DFT results

| Crystal | Space group | Functional | Result |
|---|---|---|---|
| Ta4InGeC2 | P-6m2 | DFT (r2SCAN) | shear modulus 96.8 GPa; Young's modulus 250 GPa; Poisson ratio 0.29; density 13.1 g/cm³; hydrostatic bulk modulus 201 GPa; universal anisotropy index 0.79 |
| In1 Mg2 Sr1 | Cmcm | DFT (r2SCAN) | mean Bader basin volume (Sr) 23.1 Å³; mean Bader basin volume (Mg) 19.4 Å³; mean Bader basin volume (In) 57.0 Å³ |
| Ba1 Ca1 Co1 La2 | P4/mmm | DFT (r2SCAN) | quadrupole coupling size (Ca) 5.49 MHz; highest NQR line (Ca) 1.18 MHz; field gradient Vzz (La) 3.52 ×10²¹ V/m²; field gradient's asymmetry (La) 0.46; quadrupole coupling size (La) 17.5 MHz; highest NQR line (La) 3.67 MHz |
| Ag1 Br5 Fe1 Rb1 | C2/c | r²SCAN+U+rVV10 shifted to the HSE06 gap | calculated onset above band gap 0.00 eV; onset of direct absorption at 10 per μm 1.86 eV; direct absorption at 589 nm 7.3 per μm; efficiency of an ideal solar cell 0.5 μm thick by direct absorption 27.0 % |
| K1 O5 Pu1 V1 | C2/c | DFT (r2SCAN) | electron mass (along c) 1.7 m_e; electron mass (along b) 12 m_e; electron mass (normal to the bc plane) 15 m_e |
| Mg3Ni8Sn | R3m | DFT (r2SCAN) | field gradient Vzz (Sn) 1.60 ×10²¹ V/m²; field gradient's asymmetry (Sn) 0.00 |
| Al4 Ba7 Sb9 | Pmmn | r²SCAN+rVV10 | volume 35.3 Å³ per atom |
| Sc6Sb5Te | C2/m | r²SCAN+rVV10 | energy of formation -1.19 eV per atom |
| Sr2Pd6BP | R-3m | DFT (r2SCAN) | states at the Fermi level 0.47 per eV per atom |
| Ba1 Bi1 Pt1 | P-6m2 | r²SCAN+rVV10 | mean Bader basin volume (Ba) 27.7 Å³; mean Bader basin volume (Pt) 31.7 Å³; mean Bader basin volume (Bi) 32.9 Å³ |
| Ag4 Ba2 In3 Zn1 | P-4m2 | DFT (r2SCAN) | nearest neighbours (Ag–In) 2.78 Å; nearest neighbours (Ag–Zn) 2.78 Å; nearest neighbours (Ba–Zn) 3.64 Å |
| In1 Pt2 Zr2 | P4/mbm | DFT (r2SCAN) | interband ε2 (3 eV) 16; interband ε2 (5 eV) 11 |